Simulation summary

We ran vdW-DF2 on Li substituting for Co (site 1 of 2) in Co3Se4O10Cl2 (C2/m) (1 in 6) (remark: doubtful: it includes the strain energy of another functional's geometry) and found that its substitution energy is -3.34 eV.